(2×2)-O/Ru(0001) (0.25 ML, hcp hollow), O atom (in Cl3OW; bonded to W) of reacted WOCl4 (split into Cl3OW (on O and Ru) and Cl (on Ru)), 0.99 nm⁻² coverage | r2SCAN ΔSCF on r2SCAN+rVV10 geometries (remark: its lab check passed, but had no case like this; other products may be lower) | oxygen 1s electron binding energy below the Fermi level after calibration against a single experimental peak: 530.07 eV
substitutional N on the O site in amorphous In-Zn-O (In:Zn = 1:5), charge -1, as a nitride ion, with N bonded to Zn at 1.89 Å, Zn at 1.90 Å, Zn at 1.91 Å, Zn at 1.92 Å | DFT (r2SCAN) (remark: a learned potential made the glass) | highest harmonic vibrational frequency of the defect atoms (host fixed): 686 cm-1 | Bader partial charge on that nitrogen: -1.50 e